Within rev-vdW-DF2, Ta_Mo in free-standing monolayer 2H-MoS<sub>2</sub> under 2% biaxial tensile strain (remark: not checked against measurements) is found to have a formation energy for q = 0, chemical potentials from bcc Ta and bcc Mo of -0.51 eV.
Within rev-vdW-DF2, Ru-for-S substitution in a freestanding 2H-phase WS<sub>2</sub> monolayer (remark: a lower bound, as the guest's own compounds aren't counted; not checked against measurements) is found to have an E<sub>f</sub>(q = 0), W-rich, μ_Ru = μ(hcp Ru) of 3.88 eV and an E<sub>f</sub>(q = 0), S-rich, μ_Ru = μ(hcp Ru) of 5.12 eV.
Within r2SCAN+rVV10, Au-for-Se substitution in a freestanding 2H-phase WSe<sub>2</sub> monolayer (remark: a lower bound, as the guest's own compounds aren't counted; not checked against measurements) is found to have an E<sub>form</sub> of the neutral defect, W-rich, Au reference: fcc bulk of 2.71 eV and an E<sub>form</sub> of the neutral defect, Se-rich, Au reference: fcc bulk of 3.52 eV.
Al-for-Te substitution in a freestanding 2H-phase MoTe<sub>2</sub> monolayer was studied in rev-vdW-DF2 (remark: a lower bound, as the guest's own compounds aren't counted; not checked against measurements), where its E<sub>form</sub> of the neutral defect, Mo-rich, Al reference: fcc bulk equals 1.85 eV and its E<sub>form</sub> of the neutral defect, Te-rich, Al reference: fcc bulk equals 2.12 eV.
Within HSE06, substitutional Mo on the Pt site in freestanding 1T-PtSe<sub>2</sub> monolayer (remark: a hybrid suits the metal reservoir poorly; not checked against measurements) is found to have a formation energy when neutral (from bcc Mo and fcc Pt) of 0.81 eV.
Within rev-vdW-DF2, C on N's site in free-standing monolayer h-BN (remark: a lower bound, as the guest's own compounds aren't counted; not checked against measurements) is found to have a neutral formation energy, B-rich, with C from graphite of 1.82 eV and a neutral formation energy, N-rich, with C from graphite of 4.37 eV.
an adatom of Sn on free-standing monolayer SnS (puckered) was studied in HSE06 (remark: not checked against measurements), where its E<sub>f</sub> (q = 0) vs. α-Sn equals 1.54 eV, its E<sub>f</sub> (q = 0, Sn-rich) equals 1.54 eV and its E<sub>f</sub> (q = 0, S-rich) equals 2.36 eV.
Within rev-vdW-DF2, gold adatom on free-standing single-layer 1T-SnSe<sub>2</sub> (remark: not checked against measurements) is found to have a formation energy for charge state q = 0, with μ_Au from face-centered cubic Au of 0.80 eV.
Within HSE06, single S vacancy in a freestanding 1T-ZrS<sub>2</sub> monolayer (remark: depends on the cell's size; not checked against measurements) is found to have an E<sub>f</sub> (q = 0) vs. α-S of 3.41 eV, an E<sub>f</sub> (q = 0, Zr-rich) of 0.76 eV and an E<sub>f</sub> (q = 0, S-rich) of 3.41 eV.
Within HSE06, Si-site Mg in free-standing MoSi<sub>2</sub>N<sub>4</sub> single layer (remark: depends on the cell's size; not checked against measurements) is found to have a formation energy when neutral (from hcp Mg and diamond-structure Si) of 3.33 eV.
Within HSE06, free-standing puckered monolayer GeS with two neighboring sulfur vacancies in the same atomic plane (remark: the same atoms are lower as another defect; not checked against measurements) is found to have an E<sub>f</sub> (q = 0) vs. α-S of 3.79 eV, an E<sub>f</sub> (q = 0, Ge-rich) of 2.90 eV and an E<sub>f</sub> (q = 0, S-rich) of 3.79 eV.
Within HSE06, a vacancy of Se beside a vacancy of Se across the layer in free-standing monolayer 1T-ZrSe2 (remark: depends on the cell's size; the same atoms are lower as another defect; not checked against measurements) is found to have a neutral defect formation energy relative to bulk Se of 6.41 eV, an E<sub>f</sub> (q = 0, Zr-rich) of 1.71 eV and an E<sub>f</sub> (q = 0, Se-rich) of 6.41 eV.